compound, space group, functional, remark, maximum zone-center phonon frequency (no LO-TO splitting) [1/cm]
Bi₂Sb₄O₈Te, "P-1, #2", MACE-MPA-0 (machine-learned potential), without LO-TO splitting, 644
Al₃Cu₂Rh, "P4/mmm, #123", DFT (PBEsol), without LO-TO splitting, 351